HSE06-D3(BJ)//r2SCAN+rVV10 with a CCSD(T) cluster correction run on (101)-oriented SiO2 in the alpha-cristobalite phase with 4.9 surface F atoms per nm², etch step (*O)3SiF + HF(g) → (*O)2SiF2 + *OH (HF breaking the Si-O back bond), lateral cell size: 1.63 nm² (remark: r2SCAN+rVV10 missed its lab check on barriers) finished: activation barrier (from the adsorbed state) = 1.35 eV, transition-state energy (relative to the separated reactants) = 1.19 eV, reverse barrier = 0.99 eV, overall barrier (largest rise from any state to a later one) = 1.35 eV
r2SCAN+rVV10 run on adsorbate-free Ru(0001), reaction Ru(EtCp)2 → C14H17Ru* + H* (dissociative adsorption), 1.01 nm² simulation cell (remark: this method missed its lab check on barriers; crowded by its periodic images) finished: activation barrier (from the adsorbed state) = 0.87 eV, transition-state energy (relative to the separated reactants) = -0.92 eV, reverse barrier = 0.81 eV, overall barrier (largest rise from any state to a later one) = 0.87 eV